1. chlorine–scandium neutral-atom pair in isolation, lowest electronic state identified: scalar-relativistic r2SCAN highest occupied orbital energy (1.6 Å apart) -3.71 eV, highest occupied orbital energy (1.8 Å apart) -3.89 eV, highest occupied orbital energy (2 Å apart) -2.97 eV
2. InN (space group P6₃mc), 1/3[1̄21̄0](101̄0) slip, glide-plane interlayer distance 2.08 Å, stretched 3% perpendicular to the slip plane, enthalpy at that constant normal stress: PBEsol on r2SCAN geometries (remark: not checked against measurements) unstable stacking fault energy (relaxed only along the normal) 1349 mJ/m²
3. 12.5 cat.% La + 6.25 cat.% Ge co-doped tetragonal HfO₂ (P42/nmc) with compensating O vacancies on 3.12% of O sites, fully relaxed Hf₂₆La₄Ge₂O₆₂ supercell, one special quasi-random structure: r2SCAN+rVV10 (remark: the tetragonal cell is distorted, and is tetragonal only on average) effective coordination number of La 7.5, mean bond length of La 2.438 Å, effective coordination number of Hf 6.5, mean bond length of Hf 2.132 Å, effective coordination number of Ge 4.0, mean bond length of Ge 1.784 Å
4. diamond (C), Li_C, charge state +1, 2 unpaired electrons, off-center Li, free-carrier scattering neglected, defect concentration 1 × 10²⁰ cm⁻³: PBEsol (partly with r2SCAN force constants) + T-matrix and Boltzmann transport (remark: the same calculation in r2SCAN missed its lab check on dopants that give free carriers; leaves out scattering by the defect's spin or reorientation; from a small supercell, whose images affect the defect strongly; rough, as a distortion around the defect is nearly unstable) lattice thermal conductivity at 300 K (free paths limited by boundaries to 20 nm) 61.9 W/(m K), lattice thermal conductivity at 300 K (free paths limited by boundaries to 100 nm) 157 W/(m K), lattice thermal conductivity at 300 K (free paths limited by boundaries to 1000 nm) 300 W/(m K)
5. Ta (space group Im3̄m), under (110)[11̄1] shear, all other stress components relaxed: DFT (r2SCAN) (remark: the structure may change to another form before the highest stress) true shear stress (at 12.2% shear strain) 5.14 GPa, true shear stress (at 14% shear strain) 5.40 GPa, true shear stress (at 17.5% shear strain) 6.69 GPa, true shear stress (at 21% shear strain) 7.46 GPa, true shear stress (at 22.8% shear strain) 7.42 GPa, true shear stress (at 24.5% shear strain) 6.89 GPa
6. homogeneous gas reaction MoO₂Cl₂ + SiH₃ → MoO₂Cl + SiH₃Cl (abstraction route): collision theory for hard spheres 5 Å across (remark: not checked against measurements; no saddle was found, and the real rate may be far lower; a second search found a slower path, over a saddle) log10 of an upper bound on the rate constant in cm³ molecule⁻¹ s⁻¹ (100 °C, high-pressure limit) -9.4, log10 of an upper bound on the rate constant in cm³ molecule⁻¹ s⁻¹ (200 °C, high-pressure limit) -9.3, log10 of an upper bound on the rate constant in cm³ molecule⁻¹ s⁻¹ (300 °C, high-pressure limit) -9.3, log10 of an upper bound on the rate constant in cm³ molecule⁻¹ s⁻¹ (400 °C, high-pressure limit) -9.2
7. dissociation of adsorbed SiH₂I₂ into adsorbed SiH₂I and I on Si/Ti-terminated C54 TiSi₂(131) (a < b < c setting): r2SCAN+rVV10//rev-vdW-DF2 (remark: the same calculation in rev-vdW-DF2 missed its lab check; an adsorbate has partly split; it probably has a faster way to split) activation barrier from the adsorbed reactant 0.04 eV
8. wurtzite GaN (space group P6₃mc), V_Ga–B_Ga, charge 0, spin 3/2, about C1 symmetry, nucleus: Ga with 4 N at 1.92 to 2.00 Å, 2.0 Å from the atom with the most spin: r2SCAN on HSE06 geometries (remark: the isotropic part lacks core polarization; in a test radical the isotropic part was over 25% off the all-electron value) isotropic ⁶⁹Ga hyperfine coupling a -33.0 MHz, axial ⁶⁹Ga hyperfine coupling b (A∥ = a + 2b) 1.04 MHz
9. wurtzite Al0.75Sc0.25N with Ga on 8.33% of the cation sites, (0001) film at +1% biaxial strain, one quasi-random Al32Sc12Ga4N48 cell, single domain: DFT (r2SCAN) (remark: not checked against measurements) elastic constant C11 316 GPa, elastic constant C12 135 GPa, elastic constant C13 123 GPa, elastic constant C33 233 GPa, elastic constant C44 109 GPa
10. first transition state in the aqueous cleavage of the Si-Si bond of Si(BH3⁻)(SiH3)(OH)-SiH3 (a cluster model of silicon with boron) by water, 3 further explicit waters, in pure water, direct path with no adduct; at this point: Si-O forms and Si-Si breaks: B3LYP-D4/C-PCM Si-Si distance (bond to the leaving group) 3.300 Å, magnitude of the imaginary frequency 88 cm-1, Si-O distance (forming bond) 1.820 Å, angle between the forming bond and the bond to the leaving group 169 degrees
11. the gas-phase dissociative electron attachment e⁻ + SnCl2(SMe2) → SnCl(SMe2)⁻ (as loosely held pieces) + Cl: B2GP-PLYP-D3(BJ)//ωB97X-D3(BJ) (remark: not checked against measurements) thermochemical threshold energy at 0 K 3.21 eV
12. the gas-phase reaction AlH2Cl → AlH2 + Cl: CCSD(T)//PBE0-D3(BJ) (remark: not checked against measurements) reaction enthalpy at 298 K 497.7 kJ/mol